compound	symmetry	case	method	remark	result	experimental value
NiSi (nickel monosilicide)	Pmmn	+2.4% uniaxial strain along [010]	PBEsol	-	calculated band gap Eg 0.00 eV	unstrained NiSi (Pnma): band gap = 0 eV (metallic, no gap)
BaAl₂ZrO₆ (barium aluminum zirconium oxide)	R32	-	MACE-MPA-0 (machine-learned potential)	-	atomic volume 11.2 Å³ per atom	-
WSiC₂	P3m1	-3% biaxial strain in the (0001) plane, other dimensions held	PBE	-	mean nearest-neighbour distance 1.900 angstrom; shortest Si–neighbor distance in the first coordination shell 1.842 angstrom; longest center-to-vertex distance in the Si coordination polyhedron 1.901 angstrom	-
KMnAlF6	Imma	-	r²SCAN	-	maximum spin magnetic moment on a single atom 4.630 μ_B	-
Hf₄WC₅ (hafnium tungsten carbide)	R3̄m	+0.5% biaxial strain in the (0001) plane	PBEsol	-	(0001) out-of-plane strain -0.309 %	-
Ga-Al compound Ga₂Al₃	C2/m	-3.6% biaxial strain in the (001) plane	revPBE	-	calculated band gap Eg 0.00 eV	-
Al₅InWO₁₂ (aluminum indium tungsten oxide)	P1	-	HSE06@PBE	-	calculated Eg^dir 4.845 eV	-
Rb₂V₂O₅F₂	C2/c	-	r²SCAN	-	calculated band gap on the k-point mesh, which may exceed the true gap (0 if below 0.1 eV) 3.23 eV	-
TiSn2S4Se2	P3m1	+2.25% shear strain between [1-100] and [0001]	LDA	doubtful: the gap is so narrow that the bands may be crossed or inverted	calculated Eg^dir 0.199 eV	-
Ni-Au-In compound NiAuIn	P6₃/mmc	on the lattice of NiCoIn	PW91	-	electronic density of states near the Fermi level (within about 0.2 eV) 0.427 states/eV per atom; maximum spin magnetic moment on a single atom 0.000 μ_B	-
Cd₂Hg₆S₇Se	Cm	-	PET-OMAD-S (machine-learned potential)	-	GH 14.04 GPa; E_VRH 38.93 GPa; Poisson's ratio (Voigt–Reuss–Hill average) 0.387; longitudinal sound speed in the polycrystalline material 3.286 km/s; transverse wave speed cT in a polycrystalline solid 1.414 km/s; θD from elastic constants 161.4 K	-
RuW2NbO8	Cmmm	+4.5% uniaxial strain along [001], other dimensions held	PBEsol	doubtful	electronic density of states near the Fermi level (within about 0.4 eV) 0.344 states/eV per atom	-
B1 strontium oxide	-	-	HSE06@PBE	-	calculated band gap Eg 5.02 eV	band gap = 5.7 eV
Nb₂CO	P6̄m2	-	BLYP	-	electronic density of states near the Fermi level (within about 0.2 eV) 0.133 states/eV per atom	-
SnGeSeS₃	P1	-1.5% uniaxial strain along [001], other dimensions held	r²SCAN	-	calculated band gap Eg 2.17 eV	-
TiCrN₂ (titanium chromium nitride)	P3̄m1	+0.5% biaxial strain in the (0001) plane	PET-OMat-S (machine-learned potential)	-	atomic volume 9.3 Å³ per atom	-
MgZrTiO₅ (magnesium zirconium titanium oxide)	Amm2	+4.5% shear strain between [100] and [010]	r²SCAN	doubtful	electron effective mass m* 2.98 m₀	-
Mg₁₄AlSb (magnesium aluminum antimonide)	P6̄m2	-3.6% biaxial strain in the (10-10) plane	SevenNet-l3i5 (machine-learned potential)	-	atomic volume 22.0 Å³ per atom	-
CsLuScCAs	Pmm2	-	B3LYP	-	calculated band gap Eg 1.71 eV	-
FePt2Ni	Pmmm	-2.4% uniaxial strain along [001]	MACE-MPA-0 (machine-learned potential)	-	atomic volume 13.7 Å³ per atom	-
W-Mo compound W₃Mo₅	C2/m	-	PBEsol	-	unit-cell parameter a 10.43 angstrom; lattice constant b 8.882 angstrom; unit-cell edge length c 2.716 angstrom; density 13.81 g/cm³; mean nearest-neighbour distance 2.716 angstrom; cell angle beta (conventional cell) 99.92 °	-
Na4Mn4PAs3	Pmm2	-	LDA	-	net spin moment 0.51 μB per atom	-
Cu₂ZnTiS₄ (copper zinc titanium sulfide)	I4̄	-	PBE	-	lowest q = 0 optical phonon frequency ν_opt (minus sign if imaginary) 75.08 cm⁻¹	-
BAs	P-6m2	-	GFN1-xTB (tight binding)	-	harmonic mean of the directional hole effective masses 0.189 m₀	-
Sc₃SiVO₉	P6₃	-	r²SCAN	-	maximum spin magnetic moment on a single atom 0.000 μ_B	-
Cs₂Te (cesium telluride)	Fm3̄m	-	HSE06	-	calculated Eg^dir 3.360 eV	Cs2Te (Pnma): band gap = 3.3 eV
Ga₂AlInAs₃Sb	Pmm2	-4.5% biaxial strain in the (010) plane	PBE	-	electronic density of states near the Fermi level (within about 0.2 eV) 0.086 states/eV per atom	-
Ti-Nb compound Ti₅Nb	Pmm2	-	PBE	doubtful: it includes the strain energy of another functional's geometry	ΔHf 0.04 eV per atom	-
CdZn₄S₅ (cadmium zinc sulfide)	P3m1	-2% biaxial strain in the (0001) plane	PBE	-	harmonic mean of the directional hole effective masses 0.628 m₀	-
GaScN₂ (gallium scandium nitride)	P3m1	-	PBE	-	calculated band gap Eg 2.05 eV	-
ZrHf₂S₄Se₂	P3m1	-	PET-OMat-S+D3(BJ) (machine-learned potential)	-	bulk modulus B0 41 GPa	-
Na₂SnO₂ (sodium stannite)	P2₁2₁2₁	-	PBEsol	-	GH 23.46 GPa; E_VRH 56.97 GPa; Poisson's ratio (Voigt–Reuss–Hill average) 0.214; longitudinal sound speed in the polycrystalline material 4.019 km/s; transverse wave speed cT in a polycrystalline solid 2.423 km/s	-